First-principles data

| compound | symmetry | case | method | remark | result | lab value |
|---|---|---|---|---|---|---|
| intermetallic SrCaPt3Zn | R3m | 20 GPa | WC | - | N(E) within ~0.2 eV of EF 0.244 states/eV per atom | - |
| Cs2HgGeSe4 | I-42m | -2.4% uniaxial deformation along [110] | hybrid DFT (HSE06) | - | calculated Eg (direct) 2.549 eV | - |
| B2AsP | P3m1 | 2:2 superlattice | PET-MAD-S 1.6 (machine-learned potential) | - | average κL at room temperature 298.3 W/(m·K); κL (⊥ c, 300 K) 378.8 W/(m·K); κL along the c axis at room temperature 137.2 W/(m·K); orientation-averaged phonon thermal conductivity at room temperature for isotopically pure material 315.8 W/(m·K) | - |
| magnesium cadmium mercury selenide MgCdHgSe3 | P3m1 | - | PET-OMat-S (machine-learned potential) | - | min. optical phonon freq. at Γ (imag. as negative) 25.62 cm^-1; average κL at room temperature 2.107 W/(m·K); κL (⊥ c, 300 K) 2.523 W/(m·K); κL along the c axis at room temperature 1.274 W/(m·K); orientation-averaged phonon thermal conductivity at room temperature for isotopically pure material 2.142 W/(m·K) | - |
| ordered Mg0.8Zn0.2S0.2Se0.8 | R3m | - | SCAN+rVV10 | - | electron effective mass 0.20 m0 | - |
| ordered Ga0.5Al0.5Sb | R3m | - | PET-OMAD-S (machine-learned potential) | - | isotropic shear modulus μ (Hill approximation) 25.48 GPa; Hill-averaged Young's modulus 64.65 GPa; elastic stiffness coefficient c11 87.77 GPa; elastic stiffness coefficient c12 30.30 GPa; elastic stiffness coefficient c13 22.25 GPa; elastic stiffness coefficient c33 93.72 GPa | - |
| ordered In0.5Ga0.5S0.25Te0.25Se0.5 | Pm | - | rVV10 | - | B0 26 GPa | - |
| cobalt tantalum silicide Co2TaSi3 | P-4m2 | - | hybrid DFT (HSE06) | - | enthalpy of formation -0.31 eV/atom | - |
| intermetallic Lu2PdAg | P4/mmm | +1.5% uniaxial deformation along [110] | MACE-MPA-0 (machine-learned potential) | - | min. optical phonon freq. at Γ (imag. as negative) 52.67 cm^-1 | - |
| body-centered cubic Nb | - | - | MS2 | - | N(E) within ~0.2 eV of EF 1.556 states/eV per atom; avg. Fermi velocity vF 5.482 10⁵ m/s | - |
| ordered Hg0.75Zn0.25Se0.25Te0.75 | Pm | - | DFT (PBEsol) | - | min. optical phonon freq. at Γ (imag. as negative) 14.99 cm^-1 | - |
| ScTiS | P4/nmm | - | DFT (r2SCAN) | - | N(E) within ~0.2 eV of EF 0.515 states/eV per atom; spin polarization ratio near the Fermi energy -36.57 %; maximum local spin moment 0.632 μ_B; isotropically averaged Drude plasma energy 2.345 eV; basal-plane Drude plasma energy ħω_p 2.598 eV; free-carrier plasma energy in the c direction 1.734 eV | - |
| intermetallic AuCu4In | F-43m | - | DFT (PBEsol) | - | B0 140 GPa | - |
| Zn3AsBr3 | Pm | - | WC | - | enthalpy of formation -0.67 eV/atom | - |
| GaNbO4 | C2/m | - | hybrid DFT (HSE06) | - | minimum first-shell coordination distance d_min of Ga 1.896 angstrom; maximum first-shell bond length around gallium 2.103 angstrom | - |
| intermetallic CdAg | P4/nmm | at the lattice parameters of AuAg | HSEsol | doubtful: the k-mesh, or the interpolation on it, may be too coarse | N(E) within ~0.2 eV of EF 0.251 states/eV per atom; avg. Fermi velocity vF 12.25 10⁵ m/s | - |
| Al2CTe | I-42d | - | DFT (r2SCAN) | - | hole effective mass mh* harmonically averaged over directions 0.412 m0; isotropic shear modulus μ (Hill approximation) 59.89 GPa; Hill-averaged Young's modulus 148.8 GPa; elastic stiffness coefficient c11 160.0 GPa; elastic stiffness coefficient c12 54.33 GPa | - |
| Ga4CN2O | I-42m | - | SCAN | - | enthalpy of formation -0.65 eV/atom | - |
| thallium tin lead telluride Tl2SnPbTe3 | Cm | - | DFT (PBEsol) | - | min. optical phonon freq. at Γ (imag. as negative) 29.53 cm^-1 | - |
| indium gallium selenide InGa2Se2 | R3m | - | SG4 | - | enthalpy of formation -0.32 eV/atom | - |
| AgGaSTe | I212121 | - | rev-vdW-DF2 | - | atomic volume 26.2 Å3/atom | - |
| SnTaAsO6 | P312 | - | LDA+U | without LO-TO splitting | ω_max(Γ) 783 cm^-1 | - |
| Sc2Co3Ir | R-3m | - | hybrid DFT (HSE06) | - | calculated band gap Eg 0.00 eV | - |
| Ca4SnN4 | P-1 | on the lattice of Ca4TiN4 | PET-OMat-S (machine-learned potential) | - | min. optical phonon freq. at Γ (imag. as negative) 112.1 cm^-1 | - |
| gahnite (ZnAl2O4) | - | ε_biax = -2% in the (110) plane | SCAN0 | - | calculated band gap Eg 7.20 eV | - |
| Ba2RuN2 | I4/mmm | - | MACE-MPA-0 (machine-learned potential) | - | enthalpy of formation -0.40 eV/atom | - |
| barium thallium vanadium oxide Ba2TlVO6 | Fm-3m | - | SCAN+rVV10 | - | atomic volume 13.9 Å3/atom | - |
| L12 Ni3Fe | Pm-3m | -2% uniaxial strain along [110] | hybrid DFT (HSE06) | without LO-TO splitting | ω_max(Γ) 314 cm^-1 | - |
| intermetallic Au10ZnAg | C2/m | - | hybrid DFT (HSE06) | - | atomic volume 17.3 Å3/atom | - |
| ZnGaAlO4 | I-4 | - | hybrid DFT (HSE06) | - | atomic volume 12.5 Å3/atom | - |
| yttrium copper silver carbide Y2CuAgC | P4/mmm | - | DFT (r2SCAN) | - | atomic volume 18.9 Å3/atom | - |
| monoclinic CaGe2O5 | - | -2% uniaxial deformation along [010] | DFT (PBEsol) | - | total (electronic + ionic) dielectric constant 12.1 | unstrained CaGe2O5 (phase not stated): static permittivity = 10.9 (ceramic, at 10 GHz) |